clean (10-10) facet of Ru, tetrakis(dimethylamido)hafnium adsorbed, 0.92 nm² cell, gas at 10 Pa / transition-state theory on rev-vdW-DF2//r2SCAN+rVV10 (remark: this method missed its lab check on desorption; crowded by its periodic images; its electronic state is in doubt; r2SCAN+rVV10's magnetism here may be an artefact) / log10 of the equilibrium site occupancy (fraction of sites) by the intact molecule at 250 °C, neglecting reactions 0.0
bare TiN(100), reaction C5H9O2* → C5H9O* + O* at a full inhibitor layer of pivalic acid (bound by tBuCOOH → C5H9O2* + ½ H2; 3.9 per nm²), 1.78 nm² cell / optB88-vdW//r2SCAN+rVV10 (remark: r2SCAN+rVV10 missed its lab check on layers' densities and losses) / activation barrier 1.91 eV
a-Al2O3 slab with 7.2 surface OH per nm², reaction O-H* + MoO2Cl2 → O-MoO2Cl* + HCl at a full inhibitor layer of butylsilane (bound by SiH3(nBu) + H* → SiC4H11* + H2; 2.7 per nm²), less one molecule per cell,, 1.11 nm² cell / rev-vdW-DF2//r2SCAN+rVV10 (remark: not checked against measurements; a higher saddle may lie on the way; an unconfirmed saddle; one patch of a glass that a learned potential made; the slab has a lower form) / transition-state level, with the zero of energy at the separated reactants -0.17 eV / activation barrier relative to the adsorbed state 0.40 eV
amorphous TiO2 with 4.1 OH per nm², carrying the product of O-H* + Mo(MeCp)(CO)2(NO) → O-Mo(CO)2(NO)* + MeCpH, H2 adsorbed, 1.46 nm² cell, gas at 10 Pa / transition-state theory on optB88-vdW//r2SCAN+rVV10 (remark: not checked against measurements; one patch of a glass that a learned potential made; with estimated vibrations) / log10 of the equilibrium site occupancy (fraction of sites) by the intact molecule at 250 °C, neglecting reactions -9.4
dried amorphous SiO2, with strained, exposed Si and 1.4 free OH per nm², bis(ethylcyclopentadienyl)ruthenium adsorbed on a full inhibitor layer of aniline (bound by aniline → C6H6N* + H*; 1.4 per nm²), less one molecule per cell,, 1.45 nm² cell / transition-state theory on rev-vdW-DF2//r2SCAN+rVV10 (remark: not checked against measurements; crowded by its periodic images; one patch of a glass that a learned potential made; the slab has a lower form; with estimated vibrations) / Arrhenius activation energy of molecular desorption at 250 °C 0.89 eV / base-10 logarithm of the rate constant for desorption of the intact molecule in s⁻¹ at 150 °C 7.6 / base-10 logarithm of the rate constant for desorption of the intact molecule in s⁻¹ at 250 °C 9.7 / base-10 logarithm of the rate constant for desorption of the intact molecule in s⁻¹ at 350 °C 11.0
amorphous WO3 with 4.1 OH per nm² (a model of tungsten's native oxide), carrying the product of MoF6 → MoF5* + F*, H2 adsorbed, 1.46 nm² cell, gas at 10 Pa / transition-state theory on HSE06-D3(BJ)//r2SCAN+rVV10 (remark: not checked against measurements; one patch of a glass that a learned potential made; the precursor's own reaction is doubtful) / log10 of the equilibrium site occupancy (fraction of sites) by the intact molecule at 250 °C, neglecting reactions -7.8
Si(100)-(2×1), with one H on each dimer atom, carrying the product of Si-H* + MoO2Cl2 → Si-MoO2Cl* + HCl (with one of its O inserted into a bond of the surface), reaction MoOCl(μ-O)* + H2 → MoHO(μ-O)* + HCl, 1.18 nm² cell, gas at 10 Pa / transition-state theory on rev-vdW-DF2//r2SCAN+rVV10 (remark: not checked against measurements; a barrierless path may exist; a lower path may exist; a spin crossing wasn't calculated; the precursor's own reaction is doubtful) / activation energy of the reaction from the adsorbed state, from the local Arrhenius slope at 250 °C 1.36 eV / base-10 logarithm of the unimolecular rate constant from the adsorbed state in s⁻¹ at 250 °C 0.5 / log10 of the reverse rate constant in s⁻¹ at 250 °C 11.2
amorphous MoO3 with 4.1 OH per nm² (a model of molybdenum's native oxide), carrying the product of O-H* + Ru(EtCp)(NC4H4) → O-Ru(EtCp)* + pyrrole, reaction Ru(EtCp)* + H2 → RuH(EtCp)* + H* (with that H on an atom that held the fragment), 1.46 nm² cell / HSE06-D3(BJ)//r2SCAN+rVV10 (remark: not checked against measurements; from a constrained structure, not a true saddle; one patch of a glass that a learned potential made; the precursor's own reaction is doubtful) / activation barrier relative to the adsorbed state 0.68 eV / transition-state level, with the zero of energy at the separated reactants 0.54 eV